DFT results

Sn<sub>2</sub>BeMgP<sub>4</sub> in I-4 by B3LYP -> high-frequency dielectric constant 8.83, lowest zone-center optical phonon frequency 103 1/cm, highest phonon frequency at Γ with the non-analytical term correction 512 1/cm
CsErS2 in R-3m by HSEsol -> high-frequency dielectric constant 4.65, lowest zone-center optical phonon frequency 58 1/cm, highest phonon frequency at Γ with the non-analytical term correction 297 1/cm
TiKCsO<sub>3</sub> in C2/c by DFT-r2SCAN -> high-frequency dielectric constant 3.30, lowest zone-center optical phonon frequency -28 1/cm, highest phonon frequency at Γ with the non-analytical term correction 824 1/cm
BeMgGe<sub>2</sub>As<sub>4</sub> in I-4 by B3LYP -> high-frequency dielectric constant 10.68, lowest zone-center optical phonon frequency 96 1/cm, highest phonon frequency at Γ with the non-analytical term correction 466 1/cm
kanonaite (AlMnSiO<sub>5</sub>) by HSE06, on the structure from r²SCAN+U -> high-frequency dielectric constant 3.08
Ti<sub>6</sub>Sr<sub>2</sub>O<sub>11</sub>N<sub>2</sub> in Cm by r²SCANh -> high-frequency dielectric constant 5.31, lowest zone-center optical phonon frequency 73 1/cm, highest phonon frequency at Γ with the non-analytical term correction 936 1/cm
SnFeLaCaO<sub>6</sub> in Pc by HSE06, on the structure from r²SCAN+U -> high-frequency dielectric constant 4.42
NbTa<sub>3</sub>Li<sub>4</sub>O<sub>12</sub> in R3 by r²SCANh -> high-frequency dielectric constant 4.46, lowest zone-center optical phonon frequency 122 1/cm, highest phonon frequency at Γ with the non-analytical term correction 927 1/cm